DFT results

barium tetratitanate in Pmmn, no. 59 by r²SCAN -> density ρ 4.50 g/cm3, decomposition energy ΔE_d (compound minus competing phases) 9 meV/atom, cohesive energy per atom 6.67 eV/atom [experiment: density = 4.55 g/cm³ (orthorhombic)]
Hf6CN5 in C2/m by r²SCAN -> heat of formation -1.79 eV/atom
tetragonal copper indium sulfide (110) covered by CsCl-type thallium chloride (110) by r2SCAN+rVV10 -> work per unit area to separate the interface into two free surfaces 0.554 J/m², shortest interatomic distance across the interface 2.55 Å, dipole-induced potential shift at the interface -1.02 eV
cubic Mg3NF3(100) covered by monoclinic arsenic triselenide (010) by r2SCAN+rVV10 -> work per unit area to separate the interface into two free surfaces 0.468 J/m², shortest interatomic distance across the interface 2.82 Å, dipole-induced potential shift at the interface 0.459 eV
wurtzite-derived Mg2PN3(100) covered by bcc sodium(100) by r2SCAN+rVV10 -> shortest interatomic distance across the interface 2.34 Å, dipole-induced potential shift at the interface 0.524 eV
rhombohedral RbTbS2(10-14) covered by rhombohedral MgAl2Se4(0001), lattice match 2 by r2SCAN+rVV10 -> work per unit area to separate the interface into two free surfaces 0.235 J/m², shortest interatomic distance across the interface 3.52 Å, dipole-induced potential shift at the interface 0.105 eV
LaTa gate on a-Al2O3 by r²SCAN (remark: a learned potential made the glass) -> Φ_m,vac (separated metal slab) 2.72 eV, unrelaxed work of separation 2.72 J/m²
tetragonal thallium tetrafluoroaluminate (001) with a cubic yttrium dodecaboride (100) overlayer by r2SCAN+rVV10 with HSE06 band edges (remark: this method failed a lab check: a barrier's change between two metals on one substrate) -> electron barrier height 1.53 eV, hole barrier height 3.74 eV
cubic cadmium sulfide (111)A with a hexagonal strontium(10-10) overlayer by r2SCAN+rVV10 with HSE06 band edges (remark: this method failed a lab check: a barrier's change between two metals on one substrate) -> electron barrier height 0.429 eV, hole barrier height 1.68 eV
hexagonal cadmium sulfide (10-10) covered by tetragonal thallium indium ditelluride (110) by r2SCAN+rVV10 -> work per unit area to separate the interface into two free surfaces 0.311 J/m², shortest interatomic distance across the interface 2.92 Å, dipole-induced potential shift at the interface -0.793 eV
cubic aluminum arsenide (110) on top of tetragonal tin dioxide (100) by r2SCAN+rVV10 with HSE06 band edges -> barrier height for holes going from the film to the substrate 2.93 eV, barrier height for electrons going from the substrate to the film 2.06 eV
hexagonal Ti2AlC(0001) covered by trigonal V6C5(0001) by r2SCAN+rVV10 -> work per unit area to separate the interface into two free surfaces 6.22 J/m², shortest interatomic distance across the interface 2.13 Å, Φ(film) − Φ(substrate) 0.528 eV
Eu on Ga2AsP(110) by r2SCAN with HSE06 band edges (remark: this method failed a lab check: a barrier's change between two contacts on one III–V crystal; this method failed a lab check: a barrier's change between two nitrides or other such compounds on Si or Ge) -> electron barrier height 0.934 eV, hole barrier height 0.873 eV
MgPb gate on a-Al2O3 by r2SCAN with HSE06 band edges (remark: a learned potential made the glass; doubtful) -> hole barrier height 4.90 eV
Im-3m Ta(100) on Fm-3m MnS(100) by r2SCAN+rVV10 (remark: this method failed a lab check: work of separation) -> work per unit area to separate the interface into two free surfaces 2.44 J/m²
monoclinic Bi2In4S9(100) on top of orthorhombic tetraindium triselenide (100) by r2SCAN+rVV10 with HSE06 band edges -> barrier height for holes going from the film to the substrate -2.18 eV, barrier height for electrons going from the substrate to the film -0.496 eV